r2SCAN gives Mg interstitial migration in alpha-aluminum oxide (R-3c) (path: the lowest for long-range travel, charge +2) (remark: a rival form or path lies close; not checked against measurements) a migration barrier at a hydrostatic volumetric strain of -1.5% of 3.028 eV, a migration barrier at a hydrostatic volumetric strain of +1.5% of 2.541 eV, an activation energy for migration under -2% biaxial strain in the (001) plane of 2.803 eV, an activation energy for migration under +2% biaxial strain in the (001) plane of 2.682 eV, an Em under [100] uniaxial stress at -1% strain (most favourable orientation) of 2.772 eV and an Em under [100] uniaxial stress at +1% strain (most favourable orientation) of 2.744 eV.
RPBE predicts that N migration by the interstitial mechanism in Ni (Fm-3m) (path: the lowest for long-range travel) (remark: this method missed its lab check) has a migration barrier at a hydrostatic volumetric strain of -1.5% of 1.285 eV, a migration barrier at a hydrostatic volumetric strain of +1.5% of 1.214 eV, a lowest migration barrier over all orientations under -2% biaxial strain in the (111) plane of 1.211 eV, a lowest migration barrier over all orientations under +2% biaxial strain in the (111) plane of 0.977 eV, an Em under [100] uniaxial stress at -1% strain (most favourable orientation) of 1.246 eV and an Em under [100] uniaxial stress at +1% strain (most favourable orientation) of 1.235 eV.